First-principles data

Q: What does DFT (r2SCAN) give for K2CaMgF6 [Fm-3m] (remark: doubtful: the cell and its end members may not have kept one structure)?
A: The mixing enthalpy with respect to Pm-3m KMgF3 and Pm-3m KCaF3 is -6.471 meV/atom.